Calculations on HfZrSe₂S₂ (space group P3m1, no. 156) with r2SCAN+rVV10 yield a calculated band gap of 0.9 eV.

Calculations on TaReTe (space group P4/nmm, no. 129) (nonmagnetic calculation) with DFT (PBE) yield a volume of 23 Å³/atom.